{"formula": "amorphous indium gallium zinc oxide with an atomic ratio of In:Ga:Zn = 1:1:2", "case": "Zn atom (with a share of the trapped electrons; neighbours O at 1.98, 2.00 and 2.22 Å; nearest metal In at 2.67 Å; 1.42 Å from the defect) at an O vacancy with one H 3.7 Å away (charge -1; as H on metal; the missing O was bonded to 2 Ga and 1 Zn; the metals nearest to the vacant site are Zn at 1.4 Å, In at 1.9 Å, Zn at 2.3 Å, Ga at 3.0 Å and Zn at 3.3 Å)", "xc": "DFT (r2SCAN)", "remark": "such values missed their lab check; a learned potential made the glass; metals trap two of the electrons, and in HSE06 such forms are almost never as stable as charge +1", "⁶⁷Zn quadrupolar coupling constant C_Q [MHz]": 16.2, "ηQ": 0.59}
{"formula": "an extra Zn atom in amorphous HfO2", "case": "Fermi level at mid-gap", "xc": "r2SCAN+rVV10 on r2SCAN geometries", "remark": "not checked against measurements; a learned potential made the glass", "stable charge state q [e]": 2}
{"formula": "a-In-Ga-O (cation ratio In:Ga = 3:1)", "case": "O atom (bonded to 3 In and 1 Ga; 2.65 Å from the defect) at an O vacancy (charge +2; the missing O was bonded to 2 In and 2 Ga; nearest metals Ga at 2.0 Å, Ga at 2.1 Å, In at 2.6 Å, In at 2.7 Å and In at 3.6 Å)", "xc": "LAK on r2SCAN geometries", "remark": "such values missed their lab check; a learned potential made the glass", "C_Q(¹⁷O) [MHz]": -2.39}
{"formula": "Si(001)-2×1 surface terminated by a top layer of Ge, otherwise free of adsorbates", "case": "reaction SiHCl* → SiH* + Cl* (decomposition of an adsorbed fragment; the group's Cl moves to a surface Ge atom that is two bonds from its site) bridging the two atoms of one dimer (Ge and Ge), computational cell spanning 2.36 nm^2", "xc": "r2SCAN+rVV10", "remark": "this method missed its lab check on barriers; other bonds change too", "reaction barrier [eV]": 1.25, "activation energy of the backward reaction [eV]": 0.71}
{"formula": "wurtzite GaN", "sg": "P63mc", "case": "F on N's site next to F on N's site, charge +1, spin 1/2, about C1 symmetry, nucleus: Ga with 3 N at 1.97 to 1.99 Å and 1 Ga at 2.51 Å, 3.13 Å from the atom with the most spin", "xc": "DD-PBE0 on HSE06 geometries", "remark": "this charge is never the stable one; the sign means little, as η is near 1", "⁶⁹Ga quadrupole coupling constant [MHz]": 20.2}
{"formula": "Ti substituting for W at the coincidence interface of tetragonal WSi2(110) with Ti-terminated TiN(111)", "case": "substituting on the most open W site, one solute atom per 0.71 nm², matched at 4:9 surface cells, rotated by 0.2°, TiN strained by 1.2% and 0.4%", "xc": "DFT (r2SCAN)", "remark": "not checked against measurements; an idealized interface, with no sites tried inside the TiN", "segregation energy relative to a substitutional site in bulk WSi₂ (negative = favorable segregation) [eV]": -0.11}
{"formula": "monoclinic hafnium oxide", "case": "(Y(Hf)–Liᵢ) defect complex, charge -1, spin 1/2, about C1 symmetry, nucleus: Hf with 7 O at 2.08 to 2.26 Å, 3.21 Å from the atom with the most spin", "xc": "hybrid DFT (HSE06)", "remark": "hardly checked against measurements for such a metal; this charge is never the stable one; the orbital term is left out, and may be large; the isotropic part lacks core polarization", "¹⁷⁷Hf HFC principal value Aii (lowest in magnitude) [MHz]": -4.46, "hafnium-177 hyperfine interaction tensor eigenvalue with the middle absolute value [MHz]": -20.1, "principal component of A(¹⁷⁷Hf) with the largest absolute value [MHz]": -22.8}
{"formula": "a-In-Zn-O (cation ratio In:Zn = 5:1)", "case": "O atom (bonded to 2 In and 1 Zn; 3.27 Å from the defect) at two interstitial H from a split H2 (charge 0; as one H on metal and a hydroxyl; the metals nearest to either H are In at 1.8 Å, Zn at 2.3 Å, Zn at 2.4 Å, In at 2.8 Å and In at 2.8 Å)", "xc": "HSE06 on r2SCAN geometries", "remark": "such values missed their lab check; a learned potential made the glass", "C_Q(¹⁷O) [MHz]": 3.97}
{"formula": "N vacancy plus H close to the interface between Si₃N₄ and a polar face of GaN", "case": "a-Si₃N₄/GaN(0001) Ga-face, interface 1, 1.5 Å into the a-Si₃N₄", "xc": "TASK", "remark": "one site in one model; one charge is only metastable; the glass itself may hold the carrier; the passivant doesn't stay bonded at the defect; the defect moves or rebonds away from this site; the same calculation in HSE06 missed its lab check", "Et − Ev (+1/0), GaN [eV]": 0.30}
{"formula": "adsorbed manganese cluster of 4 atoms on single-layer MoS₂", "case": "lowest-energy geometry found, no chemical reaction with the support", "xc": "DFT (PBEsol)", "remark": "the same calculation in r2SCAN+rVV10 missed its lab check; rests on an intact structure that is metastable against reacting with the surface; its magnetic state differs between methods", "−E_form per atom of the adsorbed cluster, relative to isolated adatoms (positive = stable) [eV]": 0.81, "E_(N−1) + E1 − EN (adsorbed clusters and isolated adatom) [eV]": 0.94}
{"formula": "freestanding 10-cation-layer (010) slab cleaved from bulk C2/m β-Ga₂O₃", "case": "planes indexed using lattice constants 12.2, 3.0, 5.8 Å, after adsorption of 3 NH₃ on each face of the 69 Å² cell", "xc": "PBEsol on r2SCAN+rVV10 geometries", "remark": "not checked against measurements; sensitive to the arrangement of H", "magnitude of the vacuum potential step across the slab [eV]": 0.00}
{"formula": "wurtzite AlN", "sg": "P63mc", "case": "O on N's site, net spin 1 μB at charge 0 and 0 μB at charge -1", "xc": "HISS", "remark": "one charge is never the lowest (negative U)", "mass-weighted structural difference ΔQ = (Σ mi ΔR_i²)^½ between charge states 0 and -1 [amu^½ Å]": 3.88, "ΔR_max between charge states 0 and -1 [Å]": 0.76}
{"formula": "one Ne atom on free-standing graphene with a trivacancy", "xc": "HSE06-D3(BJ) on r2SCAN+rVV10 geometries", "remark": "r2SCAN+rVV10 missed its lab check on the few such cases measured", "ΔE_ads in the physisorption well (negative when bound) [eV]": -0.032}
{"formula": "initially clean Ir(111) after adsorption of 11.8 H atoms per nm²", "case": "reaction H(g) → H(surface), in-plane supercell area: 0.76 nm2", "xc": "r2SCAN+rVV10", "remark": "this method missed its lab check", "mean energy of reaction for building up this coverage from zero [eV]": -2.91}
{"formula": "bare Ta(110) substrate", "case": "ordered monolayer of the phosphonic acid C12H11O3P (R-PO(OH)2 → RPO3H* + ½ H2, R = biphenyl-4-yl)", "xc": "rev-vdW-DF2", "remark": "not checked against measurements; a small difference, which magnifies errors", "ΔE per added molecule (3.72 → 4.35 molecules/nm², ΔE < 0 favorable) [eV]": -3.2}
{"formula": "a free-standing (0001) film of 7 cation layers cut from wurtzite (P63mc) ZnO", "case": "2×2 cell, with 2 × (OH⁻ added on the positive face and H⁺ added on the negative face), doped with 2 N for O and 1 O vacancy per 36 Å² cell, dopants in the outermost cation layer at the polarization's positive face", "xc": "PBEsol on r2SCAN+rVV10 geometries", "remark": "the same calculation in r2SCAN+rVV10 missed its lab check; unsure, as the film's gap is nearly or fully closed in r2SCAN+rVV10 with the dopants in the middle", "dopant segregation energy with respect to the film centre (negative if favourable) [eV per N]": -1.791}
{"formula": "amorphous Ga-Zn oxide (Ga:Zn = 1:5)", "case": "O atom (bonded to 1 Ga and 2 Zn; 2.92 Å from the defect) at an O vacancy holding two H (charge 0; as two H on metals; the missing O was bonded to 4 Zn; nearest metals Zn at 1.6 Å, Zn at 2.1 Å, Zn at 2.1 Å, Zn at 2.7 Å and Zn at 3.5 Å)", "xc": "DFT (r2SCAN)", "remark": "such values missed their lab check; a learned potential made the glass; includes a lasting rearrangement of the glass", "C_Q(¹⁷O) [MHz]": 5.66, "ηQ": 0.28}
{"formula": "a-In-Ga-O (cation ratio In:Ga = 1:5)", "case": "O atom (bonded to 3 Ga; 3.96 Å from the defect) at an O vacancy holding one H (charge -1; as H on metal; the missing O was bonded to 1 In and 2 Ga; nearest metals Ga at 1.7 Å, In at 1.8 Å, Ga at 2.2 Å, Ga at 3.2 Å and Ga at 3.3 Å)", "xc": "DFT (r2SCAN)", "remark": "such values missed their lab check; a learned potential made the glass; metals trap two of the electrons, and in HSE06 such forms are almost never as stable as charge +1", "C_Q(¹⁷O) [MHz]": 5.38, "ηQ": 0.49}
{"formula": "β-Si3N4(0001) with 6.0 OH and 6.0 NH per nm²", "case": "loss peak (mostly the bend of NH bonded to two Si) in the infrared difference spectrum (after less before, reacting groups only, field normal to the surface, 20 cm-1 line width) of the step O-H* + Hf(NMe2)4 → O-Hf(NMe2)3* + HNMe2, 1.5 nm² cell", "xc": "r2SCAN+rVV10", "remark": "such values missed their lab check in r2SCAN+rVV10; the product may have lower forms", "harmonic frequency [cm^-1]": 1195}
{"formula": "clean cubic TaN(100) in a distorted geometry", "case": "Cl atom (bonded to Ta, and to Ta of the surface; one of 4 alike) of intact adsorbed TaCl5, surface coverage 0.65 nm⁻²", "xc": "r2SCAN ΔSCF on r2SCAN+rVV10 geometries", "remark": "not checked against measurements; the thin slab distorts; the surface is metastable, as it has a lower form; the slab is probably too thin, so it may be 0.4 eV off", "ΔEB(Cl 2p3/2) + Φ(adsorbate-free surface), relative to the average over 5 Cl bonded to Ta in gaseous TaCl₅ [eV]": -3.27, "initial-state part of the Cl 2p3/2 shift (relative to Cl bonded to Ta in gaseous TaCl5, a mean over 5 such atoms, after adding the adsorbate-free surface's work function) [eV]": -1.24, "final-state (screening) part of the Cl 2p3/2 shift (relative to Cl bonded to Ta in gaseous TaCl5, a mean over 5 such atoms, after adding the adsorbate-free surface's work function) [eV]": -2.03}
{"formula": "the gas-phase oxidative addition Pt(CH3)2(cod) + GeH4 → PtH(GeH3)(CH3)2(cod)", "case": "cod: 1,5-cyclooctadiene", "xc": "ωB97X-D3(BJ)", "atomic charge of Pt in the first reactant from Hirshfeld population analysis [e]": 0.36, "length of the germanium–hydrogen bond that reacts in the second reactant [Å]": 1.53, "Mayer's bond order for the reacting germanium-hydrogen bond in the second-listed reactant": 0.96, "Hirshfeld charge at the Ge center of the second reactant [e]": 0.24}
{"formula": "[Mn(C₂HO₄)(H₂O)₄]⁺ in aqueous solution", "case": "octahedral, sextet, ligand bound by 2 carboxyl O, protonated at carboxyl O; ligand, in any protonation state: oxalate", "xc": "ωB97M-V/SMD//B3LYP-D4 with no outer waters", "highest occupied orbital eigenvalue εH [eV]": -9.658, "orbital energy of the possibly diffuse LUMO [eV]": 0.413, "implicit solvation energy [kJ/mol]": -390.8, "electric dipole moment μ (centre-of-mass origin) [D]": 18.80}
{"formula": "cubic gallium arsenide", "case": "Feᵢ defect, charge +1, spin 3/2, about C3v symmetry, nucleus: Ga with 4 As at 2.41 to 2.53 Å and 1 Fe at 2.56 Å, 2.56 Å from the atom with the most spin, mean of 3 alike", "xc": "r2SCAN on HSE06 geometries", "remark": "the isotropic part lacks core polarization; in a test radical the isotropic part was over 25% off the all-electron value", "gallium-69 contact hyperfine constant [MHz]": -16.8, "axial hyperfine coupling constant b of ⁶⁹Ga (with A∥ = a + 2b) [MHz]": -1.84}
{"formula": "second transition state in the aqueous cleavage of the Ge-O bond of Ge(OH)3-OSiH3 (a cluster model of SiGe's oxide) by HF", "case": "no further explicit waters, etchant at 1 mol/L, associative path; at this point: H transfer", "xc": "ωB97M-V/SMD//B3LYP-D4", "Wiberg bond index (WBI) for the Ge-O bond to the departing group": 0.40, "intrinsic atomic orbital (IAO) charge on the Ge center [e]": 1.81, "IAO partial charge of the leaving oxygen atom [e]": -0.94}